First-principles data

Crystal; Space group; Case; Functional; Remark; Result
amorphous In-Zn oxide (In:Zn = 5:1); -; "O atom (bonded to 3 In; 3.99 Å from the defect) at interstitial H (charge -1; as H on metal; nearest metals Zn at 1.7 Å, In at 1.9 Å, In at 2.3 Å, In at 3.1 Å and In at 3.4 Å)"; HSE06 on r2SCAN geometries; "such values missed their lab check; a learned potential made the glass; usually not the lowest form at this charge"; electric quadrupole coupling constant C_Q of the O-17 nucleus 2.59 MHz
cubic ordered In₀.₂₅Al₀.₇₅As; P4̄3m; point defect F_As, an ordered alloy; r2SCAN with HSE06 band edges; -; highest stable defect charge state 2 e
Nb diffusion in bulk fcc Rh; -; -; DFT-PBEsol; the same calculation in r2SCAN missed its lab check; Q (formation + migration) 4.03 eV
the reaction RuCl3* → RuCl2* + Cl* on Al/Ru-terminated RuAl(110); -; -; optB88-vdW//rev-vdW-DF2; this method puts whole depositions too far uphill; ΔrE for separately adsorbed species -0.47 eV
amorphous indium gallium zinc oxide with an atomic ratio of In:Ga:Zn = 1:2:1; -; "Zn atom (bonded to 4 O; 2.87 Å from the defect) at interstitial H (charge -1; as a hydroxyl; nearest metals Zn at 2.5 Å, Ga at 2.5 Å, Ga at 2.6 Å, Zn at 2.9 Å and Ga at 3.1 Å)"; HSE06 on r2SCAN geometries; "such values missed their lab check; a learned potential made the glass; it may ionize in a larger cell; metals trap two of the electrons, and in HSE06 such forms are almost never as stable as charge +1; includes a lasting rearrangement of the glass"; ⁶⁷Zn NMR quadrupolar coupling parameter C_Q -10.1 MHz
h-BN; P63/mmc; Si on B's site next to interstitial H, at the measured lattice, charge +1, spin 1/2, about Cs symmetry, nucleus: N with 2 B at 1.43 to 1.44 Å and 1 Si at 1.69 Å, 1.69 Å from the atom with the most spin, mean of 2 alike; DD-PBE0 on HSE06 geometries; this charge is never the stable one; "isotropic hyperfine parameter A_iso of ¹⁴N 14.6 MHz; ¹⁴N dipolar HFCC A_dip (A∥ = A_iso + 2A_dip) 3.11 MHz; ¹⁴N quadrupole coupling constant e²qQ/h -1.37 MHz; spin density integrated over the atom's Voronoi cell 0.054 electrons"
β-silicon nitride; P6₃/m; Ge_Si-P_Si pair, net spin 0 μB at charge -1 and 1 μB at charge -2, in a metastable form at charge -2; hybrid DFT (HSE06); "it has rearranged away from the named sites; one charge is never the lowest (negative U)"; "ΔQ (-1/-2) 2.71 amu^½ Å; largest atom displacement on changing charge state, -1/-2 0.34 Å"
cubic tantalum; Im3̄m; unsupported Ø 1.97 nm nanowire with [111] axial orientation, made, 48 atoms per repeat, 300 K, current along the wire; RPBE on rescaled r2SCAN geometries; "not checked against measurements; the k-mesh may miscount a channel"; "Sharvin conductance at a Fermi-level offset of -0.2 eV 29.6 G₀; Sharvin conductance at a Fermi-level offset of -0.1 eV 27.1 G₀; Sharvin conductance at a Fermi-level offset of +0.1 eV 28.8 G₀; Sharvin conductance at a Fermi-level offset of +0.2 eV 28.6 G₀"
fluorine-terminated m-HfO₂(001) with a bridging F density of 7.6 nm⁻²; -; "C atom (bonded to 3 H and C; C-C 1.54 Å) of intact adsorbed ZnEt2, coverage 0.95 per nm²"; r2SCAN ΔSCF on r2SCAN+rVV10 geometries; "not checked against measurements; one of several forms of this termination; the surface is metastable, as it has a lower form"; "C 1s binding energy shift vs. C bonded to 3 H and C in gas-phase DEZ -0.47 eV; initial-state part of the C 1s shift (relative to C bonded to 3 H and C in gaseous ZnEt2) 0.62 eV; ΔBE_fs of C 1s referenced to C bonded to 3 H and C in gaseous ZnEt2 -1.09 eV"
Mg3CdTe4; P-43m; interstitial Na, an ordered alloy; DD-RSH-CAM; -; Na–Cd nearest-neighbour bond length for charge +1 3.00 Å
amorphous Ga2O3; -; "Ga atom (bonded to 4 O; 3.36 Å from the defect) at an O vacancy (charge +2; the missing O was bonded to 4 Ga; nearest metals Ga at 2.1 Å, Ga at 2.2 Å, Ga at 2.3 Å, Ga at 2.5 Å and Ga at 3.4 Å)"; HSE06 on r2SCAN geometries; "such values missed their lab check; a learned potential made the glass"; ⁷¹Ga quadrupolar coupling constant C_Q 13.1 MHz
amorphous indium gallium zinc oxide with an atomic ratio of In:Ga:Zn = 1:3:2; -; "O atom (bonded to 1 In and 2 Ga; 2.64 Å from the defect) at an O vacancy holding one H (charge -1; as H on metal; the missing O was bonded to 2 In, 1 Ga and 1 Zn; nearest metals Ga at 2.1 Å, In at 2.2 Å, Zn at 2.2 Å, In at 2.4 Å and Zn at 3.2 Å)"; HSE06 on r2SCAN geometries; "such values missed their lab check; a learned potential made the glass; it may ionize in a larger cell; metals trap two of the electrons, and in HSE06 such forms are almost never as stable as charge +1"; electric quadrupole coupling constant C_Q of the O-17 nucleus 6.15 MHz
clean TiN(100); -; "C atom (in C6H5CoO; bonded to O and Co, and to Ti of the surface) of the adsorbed product of the step CoCp(CO)2 → Co(C5H5)(CO)* + CO*, coverage 0.86 per nm²"; r2SCAN on r2SCAN+rVV10 geometries; the product may have lower forms; "C Bader charge (ground state) 0.61 e; final-state Bader charge of C, including the core-hole charge -0.08 e; adsorbate Bader electron gain in the core-hole state (overstates charge transfer) 0.83"
hydroxylated monoclinic (1̄11) ZrO₂ with surface densities of 2.3 × 10¹⁴ cm⁻² terminal OH, 2.3 × 10¹⁴ cm⁻² bridging OH and 2.3 × 10¹⁴ cm⁻² H₂O; -; "C atom (in C9H24HfN3; bonded to 3 H and C; one of 3 alike) of the adsorbed product of the step O-H* + Hf(NEtMe)4 → O-Hf(NEtMe)3* + HNEtMe, coverage 0.75 per nm²"; r2SCAN ΔSCF on r2SCAN+rVV10 geometries; "its lab check passed, but had no case like this; the product may have lower forms"; C 1s binding energy (referenced to the vacuum level of the adsorbate-free surface, calibrated to one measured line) 289.50 eV
SiO₂(101) (α-cristobalite, 4.9 single silanols/nm²); -; "band of the Si-O stretch of OH bonded to Si (mixed with the bend of OH bonded to Si; motion of the slab's own bonds; the lower in wavenumber of 2 such; one mode per cell) at the reacting site before the step O-MoOCl3* + H2S → O-MoOCl2(SH)* + HCl (earlier: MoOCl4 binds at O-H and loses Cl as HCl), 1.6 nm² cell"; r2SCAN+rVV10; less sure, as it couples to atoms that were held; fraction of the band's vibrational character from the assigned motion 43 %
(100)-oriented Si₀.₅Ge₀.₅ in the 2×1 dimer reconstruction with one chemisorbed H at every dimer atom; -; "C atom (in C4H9O; bonded to 3 H and C; one of 3 alike) of reacted tBuOH (split into C4H9O (on Si) and H (on Ge)), coverage 0.82 per nm²"; HSE06 ΔSCF on r2SCAN+rVV10 geometries; "not checked against measurements; one random arrangement of the alloy; other products may be lower"; core-level C 1s binding-energy shift (relative to C bonded to 3 H and C in gaseous tBuOH) -1.01 eV
substitutional aluminum on the silicon site in the vicinity of the polar-face 4H-SiC/SiO₂ interface; -; 3.2 Å into the 4H-SiC from interface 1, the Si face, (0001), of 4H-SiC against SiO2, at a site bonded to 4 C; hybrid DFT (HSE06); "one site in one model; a charge may be bound only by the small cell; this method missed its lab check"; "thermodynamic transition level ε(0/-1) relative to the 4H-SiC valence band maximum 0.17 eV; 0/-1 ionization level below the CBM of 4H-SiC 2.96 eV; (0/-1) charge transition level above the a-SiO₂ VBM 2.31 eV; separation between the amorphous SiO₂ conduction-band edge and the 0/-1 trap level, EC − Et 5.16 eV"
gallium nitride; -; point defect Si_N, neutral, 1 unpaired electron, averaged over directions; PBEsol (partly with r2SCAN force constants) + T-matrix and Boltzmann transport; "the same calculation in r2SCAN missed its lab check; leaves out scattering by the defect's spin or reorientation; the change in the bonds probably reaches beyond the atoms calculated; from a small supercell, whose images affect the defect strongly"; "critical defect concentration for a 10% drop in κL at 300 K 2.9e+18 cm⁻³; critical defect concentration for a 50% drop in κL at 300 K 4.1e+19 cm⁻³"
ordered In₀.₅Ga₀.₅As; -; lattice In atom given an initial recoil energy, CuAu-ordered zinc blende structure, bonded to 4 As, 144-atom cell at 0 K, kicked along [-0.48 -0.73 1], 14° from pointing at a bonded neighbour, on a line that passes 0.6 Å from the As atom 2.5 Å ahead; r2SCAN molecular dynamics; not checked against measurements; "total formation energy of the relaxed defects left by a recoil of 10.9 eV 5.09 eV; total formation energy of the relaxed defects left by a recoil of 11.9 eV 5.49 eV"
GeSe₂ with an amorphous structure; -; reaction Ge-Se + NH3 → Ge-NH2 + H-Se of one molecule with one Ge-Se bond, at one 2.4 Å bond picked as typical, with the attacked Ge bonded to 4 Se, and the leaving Se to 2 Ge at an angle of 101° to the bond; transition-state theory on r2SCAN+rVV10; "not checked against measurements; a learned potential made the glass; the highest of 2 saddles; a higher saddle may lie on the way; no tunnelling or back reaction"; "log10 of the pre-exponential factor in s⁻¹ at 25 °C, including the zero-point contribution 14.9; log10 of the rate constant in s⁻¹ from the pre-reaction complex at 400 °C 5.7; log10 of the rate in s⁻¹, normalized per bond, at the equilibrium gas loading for 1 bar and 400 °C -5.2; log10 of the pre-exponential factor in s⁻¹ at 400 °C, including the zero-point contribution 13.7; log10 of the rate constant in s⁻¹ from the pre-reaction complex at 900 °C 8.8; log10 of the rate in s⁻¹, normalized per bond, at the equilibrium gas loading for 1 bar and 900 °C -0.4"
Ag interstitial near the amorphous HfO₂/amorphous InGaZn₄O₇ interface; -; 3.7 Å into the amorphous InGaZn4O7 from interface 2, bonded to 4 O at charge +5, bonded to 3 O + 3 Zn at charge +1; hybrid DFT (HSE06); "one site in one model; includes a wider rearrangement of the stack; involves a charge at which the stack's own anions bond to each other; the defect moves or rebonds away from this site; not converged with the cell's size; its depth differs with its charge"; U_eff (q = +4) -0.08 eV
SiH3SiHSiH3 adsorbed on Si-terminated MnP-type RhSi(011) (axes b < a < c) precovered with 4.4 PF3 per nm²; -; 1.58 nm² cell; rev-vdW-DF2; an adsorbed state may be short-lived; "q_ads (Bader) 0.10 e; ΔΦ (after minus before adsorption) -0.17 eV; ω_max of the adsorbate (harmonic) 2194 cm-1"
layered hexagonal (held flat) ZnO with Na on 8.33% of the cation sites and compensating vacancies on 4.17% of the O sites; -; stress-free, one quasi-random Zn44Na4O46 cell; DFT (r2SCAN); not checked against measurements; energy relative to the wurtzite-type (B4) structure 91.0 meV per formula unit
outdiffusion of atomic nitrogen at the silicon/titanium-terminated Ti₅Si₃(0001) surface; -; 2.1 N atoms/nm², from its most stable site up to 2.15 Å deep to that on the surface; rev-vdW-DF2 + harmonic transition-state theory; not checked against measurements; "common logarithm of the first-order rate constant (s⁻¹) at 200 °C -10.3; common logarithm of the first-order rate constant (s⁻¹) at 300 °C -6.2; common logarithm of the first-order rate constant (s⁻¹) at 400 °C -3.3"
hydroxylated bixbyite In2O3(111), with 3.4 bridging OH per nm²; -; "Cl atom (in Cl3Hf; bonded to Hf, and to In of the surface) of reacted HfCl4 (split into Cl3Hf (on In and O) and Cl (on In)), coverage 0.56 per nm²"; PBEsol ΔSCF on r2SCAN+rVV10 geometries; "not checked against measurements; other products may be lower"; Cl 2p3/2 binding energy shift relative to Cl bonded to Hf in gas-phase HfCl₄ -3.40 eV
RuO2; P42/mnm; C migration by the interstitial mechanism; r2SCAN+rVV10 on rescaled r2SCAN geometries; "not checked against measurements; run without spin, though r2SCAN would give the crystal moments; one hop wasn't confirmed by a DFT saddle, so a barrier may be higher"; "Em (3D diffusion, without ZPE) 1.41 eV; activation energy for three-dimensional migration including r2SCAN zero-point energy 1.37 eV"
gas-phase OA reaction Rh(acac)(cod) + SiH₂Cl₂ ⟶ Rh(SiH₂Cl)Cl(acac)(cod); -; acac: acetylacetonate, cod: 1,5-cyclooctadiene; transition-state theory with Eckart tunneling on ωB97M-V//ωB97X-D3(BJ); "this method missed its lab check on rates; a lower saddle may exist; may be far slower at low pressure"; "log10 rate constant (cm3 molecule-1 s-1, 100 °C, high-P limit) -24.8; log10 rate constant (cm3 molecule-1 s-1, 200 °C, high-P limit) -22.9; log10 rate constant (cm3 molecule-1 s-1, 300 °C, high-P limit) -21.6; log10 rate constant (cm3 molecule-1 s-1, 400 °C, high-P limit) -20.7"
amorphous oxide of In and Zn in the atomic ratio 1:5; -; "Zn atom (bonded to 4 O; 2.23 Å from the defect) at interstitial H (charge +1; as a hydroxyl; nearest metals Zn at 2.2 Å, Zn at 2.3 Å, Zn at 2.5 Å, Zn at 2.8 Å and Zn at 2.9 Å)"; LAK on r2SCAN geometries; "such values missed their lab check; a learned potential made the glass; the sign means little, as η is near 1"; ⁶⁷Zn NMR quadrupolar coupling parameter C_Q -20.2 MHz
amorphous Ga-Zn oxide (Ga:Zn = 2:1); -; "O atom (bonded to 3 Ga; to 3 Ga and 1 Zn without the defect; 3.05 Å from the defect) at an O vacancy holding one H (charge -1; as H on metal; the missing O was bonded to 2 Ga and 1 Zn; nearest metals Ga at 1.7 Å, Zn at 2.0 Å, Ga at 2.5 Å, Zn at 3.0 Å and Ga at 3.1 Å)"; DFT (r2SCAN); "such values missed their lab check; a learned potential made the glass; metals trap two of the electrons"; "electric quadrupole coupling constant C_Q of the O-17 nucleus 4.69 MHz; asymmetry parameter of the nuclear quadrupole interaction 0.87"
hydroxylated wz-ZnO(0001) (5.6 μ-OH nm⁻²); -; "surface O atom (bonded to 2 Zn, and to Sn of the adsorbate; 0.2 Å above the adsorbate-free surface's top heavy atom) beside the adsorbed product of the step O-H* + Sn(iPr)(NMe2)3 → O-Sn(iPr)(NMe2)2* + HNMe2, coverage 0.92 per nm²"; r2SCAN on r2SCAN+rVV10 geometries; "the slab has an unscreened polarization field; the product may have lower forms"; "O Bader charge (ground state) -1.28 e; final-state Bader charge of O, including the core-hole charge -0.80 e"
hexagonal osmium; P6₃/mmc; Re substituting for Os at the I2 intrinsic stacking fault on (0001); DFT (r2SCAN); this method missed its lab check; Δγ per 1% of sites (dilute random solution estimate) 2.7 mJ/m²
a (001) superlattice of perovskite BaTiO3 and BaZrO3; -; 3 and 1 cation planes in turn, stress-free; DFT (LDA); not checked against measurements; energy measured from the phase-separated perovskites 0.75 BaTiO₃ + 0.25 BaZrO₃ 45.4 meV per formula unit